Calculated properties

Calculations on the aqueous cleavage of the Si-N bond of SiH3-NHSiH3 (a cluster model of hydrogen-rich nitride or polysilazane) by acid hydrolysis with H3O⁺ (3 further explicit waters, etchant at 1 mol/L, associative path) with LC-ωPBE-D3(BJ)/SMD//B3LYP-D4 (remark: this method missed its lab check; no saddle was found, so a constrained structure stands in for it) yield a ΔG of TS1 for Si-O bond formation at 25 °C with respect to the separate reactants of 38.0 kJ mol⁻¹ and a ΔG(separated reactants → TS2) for Si–N bond cleavage with transfer of hydrogen at 25 °C of 34.3 kJ mol⁻¹.
Calculations on the aqueous cleavage of the Si-O bond of Si(OH)2-O in the ring Si(OH)2O(SiH2O)3 (a cluster model of SiO2) by acid hydrolysis with H3O⁺ (3 further explicit waters, etchant at 1 mol/L, associative path) with PBE0-D3(BJ)/SMD//B3LYP-D4 (remark: this method missed its lab check; in ωB97M-V/SMD it lies below a neighboring minimum, so is no barrier from that side; probably too high, as the hydronium must stay beside the bond) yield a ΔG of TS1 for Si-O bond formation at 25 °C with respect to the separate reactants of 83.8 kJ mol⁻¹ and a Gibbs energy ΔG of transition state 2 (transfer of hydrogen) relative to the infinitely separated reactants at 25 °C of 88.4 kJ mol⁻¹.
With DLPNO-CCSD(T)/CBS//B3LYP-D4 plus ωB97M-V/SMD solvation, we obtain for the aqueous oxidation of the Si-H bond of Si(SiH3)(PH2)(OH)-H (a cluster model of silicon with phosphorus) by H2O2 (stepwise oxidation mechanism, 3 additional explicit waters, etchant concentration 1 mol/L) (remark: this method missed its lab check; in ωB97M-V/SMD it lies below a neighboring minimum, so is no barrier from that side) a ΔG at 25 °C from the separated reactants to the first transition state (Si–O bond formation with hydrogen transfer) of 82.8 kJ mol⁻¹.
With PBE0-D3(BJ)/SMD//B3LYP-D4, we obtain for Si–Si bond oxidation by H2O2 in water at a SiHF-Si edge site of the H-capped Si10 cage cluster modeling Si(100) (stepwise oxidation mechanism, 3 additional explicit waters, etchant concentration 1 mol/L) (remark: this method missed its lab check; in ωB97M-V/SMD it lies below a neighboring minimum, so is no barrier from that side) a ΔG at 25 °C from the separated reactants to the first transition state (Si–O bond formation with hydrogen transfer) of 41.1 kJ mol⁻¹.
Calculations on the aqueous cleavage of the Si-H bond of Si(GeH3)2F-H (a cluster model of SiGe) by HF2⁻ (3 further explicit waters, etchant at 1 mol/L, associative path) with ωB97M-V/C-PCM//B3LYP-D4 (remark: this method missed its lab check; no saddle was found, so a constrained structure stands in for it) yield a ΔG at 25 °C from the separated reactants to the first transition state (Si–F bond formation with hydrogen transfer) of 33.9 kJ mol⁻¹.
Calculations on Si-H bond oxidation by H2O2 in aqueous solution (Si cluster model SiH(SiH3)2-H) (stepwise oxidation mechanism, 3 additional explicit waters, etchant concentration 1 mol/L) with PBE0-D3(BJ)/SMD//B3LYP-D4 (remark: this method missed its lab check; in ωB97M-V/SMD it lies below a neighboring minimum, so is no barrier from that side) yield a relative Gibbs free energy of TS1 (Si-O bond forming and 2 H transfers, 25 °C, separated reactants set to zero) of 100.0 kJ mol⁻¹.
Calculations on the wet chemical oxidation of the Ge-Si bond in SiGe (cluster model GeH(OH)2-SiH3) by aqueous H2O2 (stepwise oxidation mechanism, 3 additional explicit waters, etchant concentration 1 mol/L) with PBE0-D3(BJ)/SMD//B3LYP-D4 (remark: this method missed its lab check; in ωB97M-V/SMD it lies below a neighboring minimum, so is no barrier from that side) yield a relative Gibbs free energy of TS1 (Si-O bond forming and 2 H transfers, 25 °C, separated reactants set to zero) of 68.2 kJ mol⁻¹.
With PBE0-D3(BJ)/SMD//B3LYP-D4, we obtain for Si-O bond breaking by H2O, with assistance from H3PO4, in the water-solvated Si(OH)3-OSi(OH)F2 cluster model of SiO2 (associative pathway, 3 additional explicit waters, etchant concentration 1 mol/L) (remark: this method missed its lab check; in ωB97M-V/SMD it lies below a neighboring minimum, so is no barrier from that side) a ΔG of TS1 for Si-O bond formation at 25 °C with respect to the separate reactants of 38.1 kJ mol⁻¹, a Gibbs energy ΔG of transition state 2 (transfer of hydrogen) relative to the infinitely separated reactants at 25 °C of 59.1 kJ mol⁻¹ and a TS3 free energy vs. free reactants (H transfer with Si-O bond rupture, 25 °C) of 59.4 kJ mol⁻¹.
Calculations on the aqueous cleavage of the Si-H bond of SiHF2-H by F⁻ (3 further explicit waters, etchant at 1 mol/L, associative path) with DLPNO-CCSD(T)/CBS//B3LYP-D4 plus ωB97M-V/SMD solvation (remark: this method missed its lab check; no saddle was found, so a constrained structure stands in for it) yield a ΔG of TS1 for Si-F bond formation at 25 °C with respect to the separate reactants of 31.5 kJ mol⁻¹.
Calculations on the oxidation of the Si-Ge bond in the SiGe cluster model Si(GeH3)2F-GeH3 by aqueous peracetic acid (stepwise oxidation mechanism, 3 additional explicit waters, etchant concentration 1 mol/L) with PBE0-D3(BJ)/SMD//B3LYP-D4 (remark: this method missed its lab check; in ωB97M-V/SMD it lies below a neighboring minimum, so is no barrier from that side) yield a ΔG at 25 °C from the separated reactants to the first transition state (Si–O bond formation with hydrogen transfer) of 46.8 kJ mol⁻¹.
With PBE0-D3(BJ)/SMD//B3LYP-D4, we obtain for the breaking of the Ti-O bond in a cluster model of TiO2, Ti(OH)2F-OTi(OH)3, by HF with H3O⁺ participation in the aqueous phase (with 3 extra waters treated explicitly, 1 mol L⁻¹ preassembled etchant, metal first coordinates the incoming group) (remark: this method missed its lab check; the vibrations don't confirm a saddle; includes the metal's uptake of water; the metal may hold too few waters; forms with a further bridge, which can be much lower, were left out) a relative Gibbs free energy of TS1 (Ti-F bond forming and 2 H transfers, 25 °C, separated reactants set to zero) of 20.5 kJ mol⁻¹.
With ωB97M-V/C-PCM//B3LYP-D4, we obtain for the aqueous hydrolysis of the silicon model compound SiH(SiH3)F-SiH3 at the Si-Si bond (associative pathway in pure water, 3 extra explicit H2O) (remark: this method missed its lab check; in ωB97M-V/SMD it lies below a neighboring minimum, so is no barrier from that side) a relative Gibbs free energy of TS1 (Si-O bond forming and 2 H transfers, 25 °C, separated reactants set to zero) of 73.1 kJ mol⁻¹.